Simulation summary

We ran RPBE//r²SCAN+rVV10 on the reaction O-InMe2* + O3 → O-InMe(CH2-OOOH)* (oxidant's insertion; following O-H* + InMe3 → O-InMe2* + CH4; the grafted In is bonded to one O and one OH of the surface) on α-cristobalite SiO2(101) with single silanols (one OH per surface Si) at 4.9 per nm² (1.63 nm² supercell) (remark: not checked against measurements; an electron probably moves on adsorption; the surface has already gained unpaired spins) and found that its E_ads before reaction (negative = bound) is 0.20 eV.
We ran HSE06-D3(BJ)//r²SCAN+rVV10 with a CCSD(T) cluster correction on the etch step (*Si)GeH2(OH) + HCl(g) → *SiH + GeH2Cl(OH)(g) (HCl breaking the last Ge-Si back bond) on H-terminated Si(111) (one H per surface Si atom) (cell area 1.15 nm²) (remark: not checked against measurements) and found that its adsorption energy E_ads before reaction (negative = exothermic) is -0.36 eV, its relative energy of the separated products (separated reactants = 0) is -0.26 eV, its adsorbed product complex energy with respect to the isolated reactants is -0.54 eV and its energy required to desorb the volatile reaction product is 0.27 eV.
When the reaction H2(g) + Cl* → H* + HCl(g) (exchange with a surface group; the two bonds swap partners) at a surface Ge atom next to Si on Cl-covered Si(001)-2×1 (2.36 nm² cell) is calculated with rev-vdW-DF2//r²SCAN+rVV10 (remark: not checked against measurements), the E_ads before reaction (negative = bound) is -0.04 eV.
When the reaction H2O(g) → OH* + H* (dissociative adsorption; OH goes to the Si atom and H to the C atom) at two bonded surface atoms (bare Si and bare C) on otherwise H-covered 4H-SiC(11-20) (1.07 nm² supercell) is calculated with RPBE//r²SCAN+rVV10 (remark: not checked against measurements), the E_ads before reaction (negative = bound) is -0.38 eV and the reaction energy with the separated reactants as the zero of energy, to the product is -3.21 eV.
When the reaction N-SiH2I* + NH2 → N-SiH2(NH2)* + I (ligand's substitution by a radical; following N-H* + SiH2I2 → N-SiH2I* + HI; the grafted Si is bonded to one NH of the surface) on β-Si3N4(0001) with respective NH2 and NH surface densities of 6.0 and 6.0 nm⁻² (cell area 1.50 nm²) is calculated with rev-vdW-DF2//r²SCAN+rVV10 (remark: not checked against measurements), the adsorption energy E_ads of the reactant (negative = exothermic) is -0.12 eV, the ΔE from infinitely separated reactants to infinitely separated products is -0.98 eV, the reaction energy ΔE from non-interacting reactants to adsorbed products, desorption not included is -1.51 eV and the energy cost of releasing the product molecule from the surface into the gas phase is 0.53 eV.
We ran RPBE//r²SCAN+rVV10 on the etch step (*Ge)2GeCl2 + HCl(g) → (*Ge)GeCl3 + *GeH (HCl breaking the Ge-Ge back bond; once the site has reacted with 1 HCl) on Ge(111) with one Cl on each top Ge atom (1.25 nm² supercell) (remark: not checked against measurements; includes the strain of a crowded layer) and found that its E_ads before reaction (negative = bound) is 0.04 eV and its energy of reaction at the most stable site found, referenced to the separated reactants is 0.86 eV.